Calculated properties

With our DFT code (r2SCAN), we obtain for the (111) diamond surface with 2/3 ML F and 1/3 ML H coverage at a strain of −1.5% an ionization potential of 6.59 eV and an E_ea of 2.19 eV. Calculations on strained Si(111) (−1%) functionalized with ⅔ monolayer of H and ⅓ monolayer of Cl with VASP (HSE06) yield an ionization potential of 5.45 eV and an E_ea of 4.38 eV.